Computed values

| formula | space group | case | method | remark | result |
|---|---|---|---|---|---|
| WMo2Al | #131 | tungsten-site tantalum (Ta_W), site fraction 1/8 | r²SCAN | - | substitution energy -0.30 eV |
| InGa2AlP4 | #25 | indium-site zinc (Zn_In), site fraction 1/4 | r²SCAN | - | a-axis length 3.917 Å; lattice constant b 3.885 Å; c-axis length 11.17 Å; ⟨d_NN⟩ (dopant site, 4-fold coordination) 2.375 Å; relative change in volume per atom -1.696 % |
| Sc4InGaN2 | P-6m2 | S substituting for N, 1 in 8 | HSE06 | - | near-Fermi-level density of states (DOS, window half-width ≈ 0.4 eV) 0.377 states/eV per atom |
| RbCo3O6 | #12 | - | PET-OMat-S (machine-learned potential) | - | cell volume per atom 14.4 A^3/atom |
| BaCuBiTe3 | P-1 | neutral Bi vacancy, 36-atom cell, from the pure elements | r²SCAN | - | defect formation enthalpy ΔH_f 1.86 eV |
| YAlO3 (yttrium monoaluminate) | #74 | - | PBEsol | - | hole conductivity effective mass (directional harmonic mean) 0.984 m₀ |
| Lu2Si2O7 | P21/c | - | PBEsol | - | effective mass of electrons 0.44 m₀ |
| ordered Sn0.375Ge0.375Si0.25 | #160 | neutral silicon vacancy (V_Si) (site 2 of 2), 32-atom cell, chemical potentials of the pure elements | PET-OMAD-S (machine-learned potential) | doubtful: a label or description may not fit the structure that was computed | defect formation enthalpy ΔH_f 0.80 eV |
| Sr2Au | Pnnm | (001) surface, 9.0 Å film | HSE06 | - | near-Fermi-level density of states (DOS, window half-width ≈ 0.2 eV) 0.586 states/eV per atom |
| Ti6Rh7Al16 | #225 | titanium-site hafnium (Hf_Ti), site fraction 1/6 | rSCAN | doubtful: it includes the strain energy of another functional's geometry | substitution energy -0.23 eV |
| NbRhCoGa | #216 | gallium-site zinc (Zn_Ga), site fraction 1/8 | PET-OMat-S (machine-learned potential) | - | substitution energy 0.28 eV |
| Ca3Au8Si3 | #2 | - | r²SCAN | - | near-Fermi-level density of states (DOS, window half-width ≈ 0.4 eV) 0.342 states/eV per atom |
| ordered Zr0.625Ti0.375N | #123 | nitrogen-site phosphorus (P_N) (site 2 of 5), dopant: P, 12.5% | LDA | - | near-Fermi-level density of states (DOS, window half-width ≈ 0.4 eV) 0.430 states/eV per atom |
| TlAg3Al2F10 | #25 | - | vdW-DF3-opt1 | - | effective mass of electrons 0.82 m₀ |
| SrFe2ZrO6 | #31 | - | HSE06 | not the ground state; doubtful | theoretical band gap 2.07 eV |
| SrNiH6 | #166 | neutral hydrogen vacancy (V_H), 32-atom cell, chemical potentials of the pure elements | PET-OMat-S (machine-learned potential) | - | defect formation enthalpy ΔH_f 0.62 eV |
| Ru2PtNiAl4 | #99 | (110) surface plane, 4.3 Å thick film | HSE06 | doubtful: it includes the strain energy of another functional's geometry | surface energy per unit area 2.15 J/m^2 |
| BaMg8Al4 | #139 | magnesium-site calcium (Ca_Mg) (10-fold site), site fraction 1/32 | r²SCAN | - | substitution energy 0.33 eV |
| Sc2NiAl4Si2 | - | (001) film, about 9 Å thick (on the ordered crystal's own axes) | LDA | - | work function φ 3.54 eV |
| SrLaAg2Ge2 | P-3m1 | (11-20) surface, 6.8 Å film | PBEsol | - | work function φ 3.71 eV |
| Hf3Co2Cu | P4/mmm | Fe substituting for Cu, 1 in 4 | BEEF-vdW | - | near-Fermi-level density of states (DOS, window half-width ≈ 0.4 eV) 0.832 states/eV per atom; spin polarization near the Fermi level 6.90 %; net μ_spin per cell 6.234 μB; largest single-site spin moment (m_max) 0.977 μB |
| Sr2Rh2Ga3 | #12 | rhodium-site nickel (Ni_Rh), site fraction 1/8 | LDA | doubtful: the cells may differ in a second way, such as a distortion that only some of them made, so their differences needn't come from the stated change | near-Fermi-level density of states (DOS, window half-width ≈ 0.4 eV) 0.451 states/eV per atom |
| Rb2AuCl | #166 | (10-10) surface plane, 8.1 Å thick film | HSE06 | - | theoretical direct band gap 1.428 eV |
| Cu2ZnI4 | I-42m | neutral I vacancy, 35-atom cell | r²SCAN | - | net μ_spin per cell 1 μB; largest single-site spin moment (m_max) 0.353 μB |
| Ba2PbF6 | #71 | (100) surface plane, 6.4 Å thick film | HISS | doubtful: it includes the strain energy of another functional's geometry | surface energy per unit area 0.42 J/m^2 |
| ordered Sn0.5Ge0.5Te2 | #82 | - | PET-MAD-S 1.6+D3(BJ) (machine-learned potential) | - | bulk modulus B 19 GPa |
| RuCuAl2 | #225 | (110) surface plane, 6.3 Å thick film | r²SCAN | - | nearest-neighbor distance averaged over all atoms 2.531 Å; height difference between the highest and lowest nuclei in the film 4.314 Å; minimum interatomic distance 2.494 Å |
| Mo3Co3Al2 | R32 | (10-10) surface, 10.0 Å film | HSE12s | - | near-Fermi-level density of states (DOS, window half-width ≈ 0.2 eV) 0.497 states/eV per atom |
| BeNa2SiSe4 | #82 | - | MVS | - | effective mass of electrons 2.82 m₀ |
| In2PAs | P-6m2 | (11-20) surface, 5.8 Å film | r²SCAN | - | surface energy per unit area 0.56 J/m^2 |
| Mg2Al3GaS4Se4 | P1 | - | PET-OMAD-S (machine-learned potential) | - | VRH shear modulus G 19.83 GPa; isotropic Young's modulus in the Voigt–Reuss–Hill (VRH) scheme 50.60 GPa; highest phonon frequency at q = 0 for the cell used in the calculation 432.4 1/cm; energy relative to the composition-weighted average of MgGa2S2Se2 and MgAl2S2Se2 in their P1 forms 1.102 meV atom⁻¹; Voigt-Reuss-Hill Poisson ratio ν_VRH 0.276; longitudinal wave velocity of the polycrystalline aggregate 4.426 km s⁻¹ |
| In2Ga3PSb4 | #8 | - | LDA | - | theoretical E_LUMO − E_HOMO 0.000 eV |